DFT results

[HISS] hexagonal lanthanum oxide (P-3m1, trigonal), Co at the La position, net spin 4 μB at charge 0 and 3 μB at charge -1 (remark: such values missed their lab check): spectral width of the emission at T = 0 K (e⁻ capture, initial q = 0) = 0.59 eV
[HISS] cubic zinc sulfide, Ge at the Zn position, net spin 1 μB at charge +1 and 0 μB at charge 0 (remark: such values missed their lab check): spectral width of the emission at T = 0 K (e⁻ capture, initial q = +1) = 0.38 eV, PL FWHM (0 K, hole capture, initial charge 0) = 0.32 eV